First-principles data

Compound; Theory; Remark; ΔE_seg (reference: most stable solute site in bulk Ir, negative = segregation favored) [eV]
H diffusion along the Σ7(321)[-111] STGB in fcc Ir; RPBE; the same calculation in r2SCAN missed its lab check; -0.68